{"formula": "GaIn₃N₂Sb₂", "sg": "Pm", "case": "-1.2% uniaxial strain along [001]", "xc": "MACE-MPA-0 (machine-learned potential)", "remark": "doubtful: it relaxed to a cell whose proportions differ from the given one's by over 8%", "E_strained − E_unstrained [meV/atom]": 0.443, "uniaxial tensile stress (negative in compression) [GPa]": -0.481}